DFT results

We ran r2SCAN+rVV10 on the etch step (*O)2SiF2 + NH3(g) → (*O)SiF2(NH2) + *OH (NH3 breaking the Si-O back bond) on α-quartz SiO2(0001) with 9.7 geminal silanols per nm² (1.44 nm² cell) (remark: this method missed its lab check on barriers; a higher saddle may lie on the way) and found that its energy barrier from the adsorbed reactants to the transition state is 1.67 eV, its ΔE_TS vs. isolated reactants is 0.86 eV and its reverse activation energy is 0.37 eV.
When the reaction O-H* + Hf(OtBu)4 → O-Hf(OtBu)3* + tBuOH (Hf(OtBu)4 = tetrakis(tert-butoxo)hafnium) at a full inhibitor layer of aniline (bound by aniline + OH* → C6H6N* + H2O; 4.2 per nm²), less one molecule per cell, on amorphous HfO2 with 6.7 OH per nm² (1.19 nm² cell) is calculated with r2SCAN+rVV10 (remark: not checked against measurements; a surface atom is drawn up, over an unknown barrier; an unconfirmed saddle; crowded by its periodic images; one patch of a glass that a learned potential made), the E_a from the adsorbed state is 1.59 eV.
When the reaction Si-H* + MoO2Cl2 → Si-MoO2Cl* + HCl (ligand exchange on a hydrogen-ended surface) on H-ended Si(111), one H bonded to each top-layer Si atom (1.15 nm² cell) is calculated with HSE06-D3(BJ)//r2SCAN+rVV10 with a CCSD(T) cluster correction (remark: not checked against measurements), the activation barrier from the adsorbed state is 1.48 eV, the backward barrier from the adsorbed products is 0.94 eV and the ΔE‡_overall, largest rise from any state to a subsequent one, desorption step included is 1.48 eV.
When the reaction MoO2Cl* + H2 → MoHOCl(OH)* on amorphous TiO2 with 4.1 OH per nm², carrying the product of O-H* + MoO2Cl2 → O-MoO2Cl* + HCl (1.46 nm² cell) is calculated with rev-vdW-DF2//r2SCAN+rVV10 (remark: not checked against measurements; one patch of a glass that a learned potential made; the precursor's own reaction is doubtful), the E_a from the adsorbed state is 1.54 eV, the saddle-point energy relative to the isolated reactants is 1.50 eV and the final-state energy with products adsorbed, relative to reactants at infinite separation is 0.20 eV.
When the reaction N-H* + Ge2H6 → N-GeH3* + GeH4 on amorphous Si3N4 with 4.3 NH2 and 4.3 NH per nm² (1.16 nm² cell) is calculated with rev-vdW-DF2//r2SCAN+rVV10 (remark: r2SCAN+rVV10 missed its lab check on barriers; its edge-sharing tetrahedra may be unusually reactive; one patch of a glass that a learned potential made; the slab has a lower form), the E_a from the adsorbed state is 1.38 eV and the saddle-point energy relative to the isolated reactants is 0.96 eV.
We ran rev-vdW-DF2//r2SCAN+rVV10 on the reaction benzotriazole → C6H4N3* + H* (by C-H scission) on bare Ru(0001) (1.01 nm² cell) (remark: r2SCAN+rVV10 missed its lab check on barriers) and found that its E_a from the adsorbed state is 0.93 eV and its saddle-point energy relative to the isolated reactants is -1.79 eV.
We ran ωB97M-V//r2SCAN+rVV10 with a CCSD(T) cluster correction on the reaction Ge2H5* → GeH* + GeH4(g) (elimination from an adsorbed fragment; the group's GeH3 leaves with one of its own H atoms) at two bonded surface atoms (Ge-Ge2H5 and Ge-H) on Si(110) with H termination away from the reaction site (1.25 nm² cell) (remark: not checked against measurements; the products lie above the transition state; the saddle covers only part of the step) and found that its energy barrier is 1.57 eV and its ΔE‡_overall, largest rise from any state to a subsequent one, desorption step included is 1.71 eV.
When the etch step (*Ge)3GeH + H2O(g) + H2O(g) → (*Ge)2GeH(OH) + *GeH + H2O(g) (H2O breaking the Ge-Ge back bond, with a second H2O as the proton's relay) on Ge(111), with one H on each top Ge atom (1.25 nm² cell) is calculated with RPBE//r2SCAN+rVV10 (remark: r2SCAN+rVV10 missed its lab check on barriers), the energy barrier from the adsorbed reactants to the transition state is 2.88 eV, the ΔE_TS vs. isolated reactants is 2.91 eV, the backward barrier from the surface-bound products is 1.57 eV and the ΔE_overall (maximum of later-state minus earlier-state energy, incl. desorption) is 2.91 eV.